Simulation summary

| formula | space group | case | functional | remark | result |
|---|---|---|---|---|---|
| Ba₂Ca₄SeS₅ | C2/m, no. 12 | - | DFT-r2SCAN | - | mean electronic relative permittivity 4.614; long-wavelength refractive index (mean over directions) 2.148 |
| Au-Ag-Ga compound Au₂AgGa | R-3m, no. 166 | - | DFT-PBEsol | - | calculated band gap 0.0 eV |
| ordered In₀.₇₅Ga₀.₂₅Sb₀.₂₅As₀.₇₅ | Amm2, no. 38 | - | ωB97X | doubtful: the run may have ended in a false, metastable or unconverged electronic or spin state | calculated band gap 4.1 eV |
| Ca₂CdSeO₆ | R-3, no. 148 | - | DFT-HSE06 | - | electron effective mass 0.43 m_e |
| Na2LiH3I2ClBr3 | P1 | - | PBEsol+D3 | doubtful | hole mass (harmonic mean over directions) 0.682 m_e |
| strontium lead fluoride SrPbF₆ | R-3, no. 148 | +4.5% shear strain between [1-100] and [11-20] | DFT-PBEsol | doubtful: the cells may differ in a second way, such as a distortion that only some of them made, so their differences needn't come from the stated change | static dielectric constant 5 |
| SrAlSi | I41md | - | PET-MAD-S 1.6 (machine-learned potential) | - | volume 24 Å³/atom |
| ordered SbScSe₀.₅S₁.₅Te | Cm, no. 8 | - | r2SCAN+D3(BJ) | - | mean distance from Se to its 3 nearest neighbours 2.693 Å; mean distance from S to its 3 nearest neighbours 2.611 Å |
| Rh2CuGe | Fm-3m | - | DFT-PBEsol | - | bulk modulus 232 GPa |
| ordered In₀.₅Ga₀.₁₂₅Al₀.₃₇₅P | I-4m2, no. 119 | - | TASK | - | calculated band gap 2.3 eV |
| magnesium ruthenium phosphide Mg₂Ru₂P | P4/mbm, no. 127 | - | TM | - | formation energy -0.4 eV/atom |
| HfPd4Au | F-43m | - | r2SCAN+rVV10 | - | formation energy -0.4 eV/atom |